Compound; Space group; System; Method; Electronic density of states near the Fermi level (within about 0.4 eV) [states/eV per atom]
Ni6Zn2N; P4/mmm; Mg on the Zn site, site fraction 1/8; DFT (PBEsol); 0.757
TaIr5Al4; P4/mmm; -; hybrid DFT (HSE06); 0.152
Zr6GaAl; P-6m2; neutral antisite Al on the Ga sublattice, supercell size: 48 atoms; hybrid DFT (HSE06); 0.686
Ti3FeN; Cmcm; P on the N site, site fraction 1/6; WC; 0.734